DFT results

1. rhombohedral TlNdTe₂ (R-3m), (0001) surface plane, half a plane of Tl termination above Te, from the bulk band edges: r2SCAN+rVV10 (remark: 4f levels left out) CBM depth below vacuum 2.89 eV
2. monoclinic C₁₀H₈Br₄CdN₂ (P2₁/c), (11-2) surface plane, H (out of C₅H₄Br) termination above CH (out of C₃NH₂), CBr (out of CdC₄H₂Br₂), C (out of C₃NH₂), C₂H (out of C₅H₄Br), N, HBr (out of HBr₂) and Cd, from the bulk band edges: r2SCAN+rVV10 CBM depth below vacuum 3.05 eV
3. orthorhombic Ba₂SrO₃ (Fddd), (010) surface plane, Ba₂SrO₃ termination above Ba₂SrO₃, from the bulk band edges: HSE06 hybrid DFT CBM depth below vacuum 0.41 eV
4. MgHgS2 (P3m1), (11-20) surface, ending in MgHgS2 over MgHgS2, from the bulk band edges: HSE06 hybrid DFT CBM depth below vacuum 4.54 eV